{"formula": "model native oxide of W: a-WO₃, 4.1 OH nm⁻²", "case": "reaction Hf(MeCp)2Me2 → Hf(MeCp)2Me* + Me* (Hf(MeCp)2Me2 = dimethylbis(methylcyclopentadienyl)hafnium), surface cell area 1.46 nm²", "xc": "r2SCAN+rVV10", "remark": "one patch of a glass that a learned potential made", "dTS(Hf–O) of the bond formed in the reaction [Å]": 2.21, "dTS(C–W) of the bond formed in the reaction [Å]": 2.76, "dTS(Hf–C) of the bond cleaved in the reaction [Å]": 2.42, "lower bound on the imaginary frequency of the transition state [cm-1]": 146}
{"formula": "a-Al₂O₃ slab with 7.2 surface OH per nm²", "case": "reaction HfCp(OMe)3 → Hf(C5H5)(OMe)2* + OMe* (HfCp(OMe)3 = (cyclopentadienyl)trimethoxohafnium), surface cell area 1.11 nm²", "xc": "r2SCAN+rVV10", "remark": "crowded by its periodic images; one patch of a glass that a learned potential made; the slab has a lower form", "dTS(Hf–O) of the bond formed in the reaction [Å]": 2.35, "dTS(O–Al) of the bond formed in the reaction [Å]": 1.79, "dTS(Hf–O) of the bond cleaved in the reaction [Å]": 2.86, "lower bound on the imaginary frequency of the transition state [cm-1]": 36}
{"formula": "a-Ta₂O₅ slab with 4.7 surface OH per nm²", "case": "reaction Hf(NMe2)4 → Hf(NMe2)3* + NMe2* (Hf(NMe2)4 = tetrakis(dimethylamido)hafnium), surface cell area 1.27 nm²", "xc": "r2SCAN+rVV10", "remark": "crowded by its periodic images; one patch of a glass that a learned potential made; the slab has a lower form", "dTS(Hf–O) of the bond formed in the reaction [Å]": 2.11, "dTS(N–Ta) of the bond formed in the reaction [Å]": 2.03, "dTS(Hf–N) of the bond cleaved in the reaction [Å]": 3.09, "lower bound on the imaginary frequency of the transition state [cm-1]": 49}
{"formula": "amorphous InGaZnO4 with 6.9 OH per nm²", "case": "reaction Hf(NMe2)4 → Hf(NMe2)3* + NMe2* (Hf(NMe2)4 = tetrakis(dimethylamido)hafnium), 1.16 nm² cell", "xc": "r2SCAN+rVV10", "remark": "crowded by its periodic images; one patch of a glass that a learned potential made; the saddle may be that of another motion; the slab has a lower form", "dTS(Hf–O) of the bond formed in the reaction [Å]": 2.11, "dTS(N–Ga) of the bond formed in the reaction [Å]": 1.87, "dTS(Hf–N) of the bond cleaved in the reaction [Å]": 3.91, "lower bound on the imaginary frequency of the transition state [cm-1]": 123}
{"formula": "bare β-phase Ga₂O₃ (010) surface", "case": "reaction HfCl4 → HfCl3* + Cl* (dissociative adsorption), 1.37 nm² supercell", "xc": "r2SCAN+rVV10", "transition-state interatomic distance of the Hf–O bond made in the reaction [Å]": 1.99, "transition-state interatomic distance of the Cl–Ga bond made in the reaction [Å]": 2.15, "TS bond length of the Hf–Cl bond that is cleaved [Å]": 3.51, "lower bound on the imaginary frequency of the transition state [cm-1]": 54}
{"formula": "hydroxylated monoclinic ZrO₂(1̄11) with 4.5 bridging OH nm⁻²", "case": "reaction HfCpCl3 → Hf(C5H5)Cl2* + Cl* (HfCpCl3 = trichloro(cyclopentadienyl)hafnium), surface cell area 1.33 nm²", "xc": "r2SCAN+rVV10", "dTS(Hf–O) of the bond formed in the reaction [Å]": 2.08, "dTS(Cl–Zr) of the bond formed in the reaction [Å]": 2.70, "dTS(Hf–Cl) of the bond cleaved in the reaction [Å]": 3.62, "lower bound on the imaginary frequency of the transition state [cm-1]": 58}
{"formula": "bare bixbyite In2O3(111)", "case": "reaction Hf(NMe2)4 → Hf(NMe2)3* + NMe2* (dissociative adsorption), 1.78 nm² supercell", "xc": "r2SCAN+rVV10", "remark": "the saddle covers only a later part of the step", "transition-state interatomic distance of the Hf–O bond made in the reaction [Å]": 1.96, "transition-state interatomic distance of the N–In bond made in the reaction [Å]": 2.20, "TS bond length of the Hf–N bond that is cleaved [Å]": 2.79, "lower bound on the imaginary frequency of the transition state [cm-1]": 20}
{"formula": "bare Cu(111) surface", "case": "reaction HfCp(OMe)3 → Hf(C5H5)(OMe)2* + OMe* (HfCp(OMe)3 = (cyclopentadienyl)trimethoxohafnium), surface cell area 0.88 nm²", "xc": "r2SCAN+rVV10", "remark": "crowded by its periodic images", "dTS(Hf–O) of the bond cleaved in the reaction [Å]": 3.19, "lower bound on the imaginary frequency of the transition state [cm-1]": 158}
{"formula": "β-Si3N4(0001) with 6.0 NH2 and 6.0 NH per nm²", "case": "etch step (*N)2(*NH)HfF + H2O(g) → (*N)2HfF(OH)···*NH2 (H2O adding across the Hf-N back bond (to *NH); Hf in place of the reacting Si atom; the site also has a dative bond to *NH), 1.50 nm² cell", "xc": "r2SCAN+rVV10", "Hf-O distance at the transition state (a bond that the reaction forms) [Å]": 2.23, "N-H distance at the transition state (a bond that the reaction forms) [Å]": 1.44, "scissile O–H bond length in the transition structure [Å]": 1.10, "lower bound on the imaginary frequency of the transition state [cm-1]": 439}
{"formula": "Cu2O(100) with 5.6 bridging OH per nm² (a model of copper's native oxide)", "case": "reaction HfI4 → HfI3* + I* (with one of the surface's OH pulled off it and onto the Hf in the product's settled form), 1.43 nm² cell", "xc": "r2SCAN+rVV10", "remark": "the saddle covers only part of the step", "dTS(Hf–O) of the bond formed in the reaction [Å]": 2.03, "dTS(I–Cu) of the bond formed in the reaction [Å]": 2.86, "dTS(Hf–I) of the bond cleaved in the reaction [Å]": 2.91, "lower bound on the imaginary frequency of the transition state [cm-1]": 32, "ΔZPE‡ relative to the separated reactants [eV]": -0.01}
{"formula": "bare surface of amorphous HfO₂", "case": "reaction HfCl4 → HfCl3* + Cl* (dissociative adsorption), cell area 1.19 nm²", "xc": "r2SCAN+rVV10", "remark": "one patch of a glass that a learned potential made", "TS bond length of the new Hf-O bond [Å]": 2.10, "TS bond length of the new Cl-Hf bond [Å]": 2.52, "TS bond length of the scissile Hf-Cl bond [Å]": 2.90}
{"formula": "a-TiO₂ slab with 4.1 surface OH per nm²", "case": "reaction Hf(NMe2)4 → Hf(NMe2)3* + NMe2* (Hf(NMe2)4 = tetrakis(dimethylamido)hafnium), surface cell area 1.46 nm²", "xc": "r2SCAN+rVV10", "remark": "one patch of a glass that a learned potential made", "dTS(Hf–O) of the bond formed in the reaction [Å]": 2.06, "dTS(N–Ti) of the bond formed in the reaction [Å]": 1.98, "dTS(Hf–N) of the bond cleaved in the reaction [Å]": 3.12, "lower bound on the imaginary frequency of the transition state [cm-1]": 44}
{"formula": "bare wurtzite ZnO(10-10)", "case": "reaction HfCl4 → HfCl3* + Cl* (dissociative adsorption), 1.34 nm² cell", "xc": "r2SCAN+rVV10", "transition-state interatomic distance of the Hf–O bond made in the reaction [Å]": 2.00, "transition-state interatomic distance of the Cl–Zn bond made in the reaction [Å]": 2.22, "TS bond length of the Hf–Cl bond that is cleaved [Å]": 3.50, "lower bound on the imaginary frequency of the transition state [cm-1]": 75}
{"formula": "amorphous SiO2 with 4.1 F per nm²", "case": "reaction HfCl4 → HfCl3* + Cl* (opening one of the surface's Si-O bonds), 1.45 nm² cell", "xc": "r2SCAN+rVV10", "remark": "one patch of a glass that a learned potential made; the slab has a lower form", "dTS(Hf–O) of the bond formed in the reaction [Å]": 1.98, "dTS(Cl–Si) of the bond formed in the reaction [Å]": 2.11, "dTS(Hf–Cl) of the bond cleaved in the reaction [Å]": 2.73, "dTS(O–Si) of the bond cleaved in the reaction [Å]": 2.60, "lower bound on the imaginary frequency of the transition state [cm-1]": 33}